Computed values

Q: What does GGA-PBEsol give for AuAsTe4 (space group C2/m)?
A: The volume is 26.1 Å3/atom.